r²SCAN run on RuScGe (P6̄2m), biaxial ε_∥ = -3.6%, (0001) plane finished: strain perpendicular to the (0001) plane = 4.743 %
rev-vdW-DF2 run on Ge₃Bi₂Te₆ (R3m), biaxial ε_∥ = -1.6%, (0001) plane finished: strain perpendicular to the (0001) plane = 1.871 %
r²SCAN run on Zr₅C₂N₃ (R3̄m), biaxial ε_∥ = -1.5%, (0001) plane finished: strain perpendicular to the (0001) plane = 0.922 %
PBE+D3(BJ) run on ZrBr (R-3m), +2.4% biaxial strain in the (0001) plane finished: strain perpendicular to the (0001) plane = -1.099 %
r²SCAN run on Sc₂CO (R3̄m), biaxial ε_∥ = +1.6%, (0001) plane finished: strain perpendicular to the (0001) plane = -0.714 %
PBE run on Re₃MoS₄Te₄ (R3m), biaxial ε_∥ = +1.5%, (0001) plane finished: strain perpendicular to the (0001) plane = -1.176 %
rev-vdW-DF2 run on Ge₃Ga₂Te₆ (R3m), biaxial ε_∥ = -2%, (0001) plane finished: strain perpendicular to the (0001) plane = 2.469 %
PBEsol run on TiAgSc₂N₄ (P6̄m2), biaxial ε_∥ = -1.5%, (0001) plane finished: strain perpendicular to the (0001) plane = 1.139 %